Simulation summary

SCAN+rVV10 predicts that Ga2SiGeO6 in P31m has a ΔHf of -2.13 eV per atom. HSE06 gives Ba₂SrReO₆ in C2/m (remark: doubtful: it includes the strain energy of another functional's geometry) a ΔHf of -2.43 eV per atom. optPBE-vdW gives Y6Pd4MgGa in I4/mmm a ΔHf of -0.73 eV per atom. r2SCAN+SOC predicts that BaZn₂Al in R3̄m (remark: doubtful: it includes the strain energy of another functional's geometry) has a ΔHf of -0.23 eV per atom. mBEEF predicts that Mg2Mo3O8 in P63mc (remark: doubtful: a label or description may not fit the structure that was computed) has a ΔHf of -2.39 eV per atom. LDA gives Cr4Ga in I4/m (remark: doubtful: it includes the strain energy of another functional's geometry) a ΔHf of -0.02 eV per atom. PBEsol predicts that Cu2HgSnSeS3 in Cm has a ΔHf of -0.33 eV per atom. optB86b-vdW gives W₈Cr in I4/mmm (remark: doubtful: it includes the strain energy of another functional's geometry) a ΔHf of 0.03 eV per atom. PBEsol gives WCoPt₂ in I4/mmm a ΔHf of -0.20 eV per atom. PET-OMat-S (machine-learned potential) gives In₂Al₄P₅As in P3m1 a ΔHf of -0.45 eV per atom. r2SCAN+rVV10 predicts that AuCoO₂ in R3̄m has a ΔHf of -0.98 eV per atom. r2SCAN+SOC gives AlNbCN in P3m1 (remark: doubtful: it includes the strain energy of another functional's geometry) a ΔHf of -0.60 eV per atom.